Computed values

Q: What does r²SCAN give for CsNb₅W₄Si₁₈N₃₆ in P-6?
A: The volume is 13.6 Å³/atom.

Task: estimate the HSE result for TiSe₂S in P2₁/m.
Answer: computed E_g^dir 0.89 eV and computed band-gap energy (incl. SOC) 0.86 eV

Q: What does r²SCAN give for a (0 1 2)-oriented surface of AgIn₇Ge₇O₂₄(SO₄) in P1 (remark: perhaps lowered by a distortion)?
A: The E_surf is 1.09 J/m2.

Task: estimate the r²SCAN result for Rh₂InSn₂ in P-3m1.
Answer: volume 19.4 Å³/atom

Q: What does r²SCAN give for Ta₂W₉Sn in I4/mmm?
A: The net magnetization is 0.00 μ_B/atom.

Task: estimate the r²SCAN result for TiTaRu₂ in Fm-3m.
Answer: Wulff-shape surface energy Σγ_hkl A_hkl/ΣA_hkl 2.31 J/m2, flatness of the minimum-surface-energy crystal shape 1, elongation of the equilibrium crystal habit 1, particle sphericity from the Wulff construction 0.93 and formation energy E_f of 5 nm NPs -0.329 eV atom⁻¹

Q: What does r²SCAN give for the Cu₃Cd₂Si(1 0 0) surface in P4₁32 (slab: large)?
A: The E_ad of H using r²SCAN is -0.22 eV.

Task: estimate the HSE result for Ti₂Tc₂O₁₁ in R-3m.
Answer: computed E_g^dir 3.21 eV and computed band-gap energy (incl. SOC) 3.21 eV

Q: What does r²SCAN give for KLa₄Pd₁₅ in P4/mmm?
A: The ΔH_f is -0.60 eV atom⁻¹.

Q: What does r²SCAN give for Y2Zr2N3 in R-3m?
A: The ΔH_f is -1.62 eV atom⁻¹.

Q: What does DD-r2SCANH with spin-orbit coupling give for CdGaON in P-3m1?
A: The minimum direct energy gap less the fundamental gap with the dielectric-dependent hybrid DD-r²SCANH is 0.10 eV.

Task: estimate the r²SCAN result for a (1 0 0)-oriented surface of Sc₇TiV₇O₂₈(CO₄) in Fmm2.
Answer: E_surf 0.50 J/m2

Q: What does r²SCAN give for β-germanium nitride?
A: The ΔH_f is -0.16 eV atom⁻¹.
Experiment gives Ge3N4 (phase not stated) a formation enthalpy of -0.101 eV/atom (298 K).

Q: What does r²SCAN give for Sr₃NTe in Pm-3m?
A: The volume is 28.1 Å³/atom.

Q: What does derived from HSE06, and from the study of self-trapping (r2SCAN, with the carrier's self-interaction removed), with any spin-orbit correction give for Mg3Zn15Ge2F40 in Pm?
A: The computed bandgap with any SOC correction, minus the depth of the hole polaron level is 1.49 eV.

Q: What does DD-RSH-CAM, as a correction to r2SCAN give for the Cs₁₂SiTe₃F₁₀(1 1 0) surface in Im-3m?
A: The DD-RSH-CAM ionization potential of the most stable surface is 3.30 eV and the DD-RSH-CAM electron affinity is -1.21 eV.

Q: What does r²SCAN give for Cr₁₀Rh₃Al₂ in I4/mmm?
A: The ρ_calc is 7.20 g/cc, the energy of cohesion is 4.04 eV atom⁻¹ and the DOS at the Fermi level is 0.486 per eV per atom.

Q: What does r²SCAN give for ScAlO₃ (scandium aluminate) in R3c?
A: The ρ_calc is 4.08 g/cc, the decomposition energy (negative if stable) is 55 meV/atom and the energy of cohesion is 6.76 eV atom⁻¹.
Experiment gives ScAlO3 (perovskite, Pnma) a density of 4.28 g/cm³.

Q: What does r²SCAN give for modified-fluorite ruthenium dioxide?
A: The shear elastic modulus is 160 GPa and the elastic modulus (E) is 399 GPa.

Q: What does r2SCAN+rVV10 give for the (0001) surface of TlYO2 in R-3m?
A: The VBM depth below vacuum is 5.21 eV.

Q: What does r²SCAN give for Hf₃CTe in Cmcm?
A: The volume is 18.1 Å³/atom.

Task: estimate the HSE result for Ba₂(PO₄)Br in Pbcm.
Answer: computed E_g^dir 5.92 eV

Task: estimate the r²SCAN result for CaV₃O₆ in C2/m.
Answer: maximum local moment m_max 1.23 μ_B, spontaneous magnetization 0.00 T and energy of the lowest non-ferromagnetic order relative to the ferromagnetic state -7 meV per magnetic atom

Task: estimate the the study of a defect (r2SCAN, against HSE06's band edges) result for interstitial H in Ba3SnTe4 in R3m.
Answer: ΔH_f of the defect at E_F = E_VBM + E_g/2 in its most favorable growth limit 1.52 eV